Simulation summary

an orthorhombic nickel germanide(001) slab (space group Pnma) (5.7 Å film) was studied in r2SCAN meta-GGA, where its density of states within about 0.2 eV of the Fermi level equals 0.512 states/eV per atom.